DFT results

- orthorhombic BaGeN2 (Pbca): HSE06 hybrid DFT mean atomic volume 15.7 Å³/atom
- orthorhombic Tb2Co2In (Cmmm): r2SCAN meta-GGA mean atomic volume 21.0 Å³/atom